YScIn2N4 in Pmm2, -0.8% uniaxial strain along [100] by optB88-vdW -> energy relative to the unstrained structure 0.786 meV/atom, tension-positive uniaxial stress -2.454 GPa